Computed values

According to SevenNet-0 (machine-learned potential), Ta2W3 (Fmmm, No. 69) ((010) biaxial strain, ε = +2.4%) has an energy difference ΔE with respect to the unstrained lattice of 11.99 meV per atom and an avg. in-plane stress (+ = tension) of 4.687 GPa.
At the PW91 level, TaSnS4 (Cmmm, No. 65) shows a calculated band gap of 0.00 eV.
At the SCAN level, GeSi3 (R3m) shows a softest optical mode frequency at q = 0 (negative if unstable) of 87.58 1/cm.
According to PET-OMat-S (machine-learned potential), Li16Nb2N8O (R-3, No. 148) ((11-20) biaxial strain, ε_∥ = +1.5%, ε_⊥ = 0) has an energy difference ΔE with respect to the unstrained lattice of 2.603 meV per atom and an avg. in-plane stress (+ = tension) of 2.734 GPa.
At the GGA-PBEsol level, MnS (manganese(II) sulfide) (Cmc2_1, No. 36) shows a calculated band gap of 1.12 eV.
At the GGA-PBEsol level, NaKNb2O6 (R3, No. 146) (at p = 2 GPa) shows a calculated minimum direct band gap of 2.212 eV.
At the GGA-PBEsol level, LaRu2Cd2B (P4/mmm, No. 123) ((001) biaxial strain, ε = +4.5%) shows a mean atomic volume of 18.8 Å3/atom.
At the r²SCAN+D3(BJ) level, Hf4ZrSe10 (P-3m1, No. 164) ((0001) biaxial strain, ε = -2.4%) shows an out-of-plane strain normal to (0001) of 1.014 %.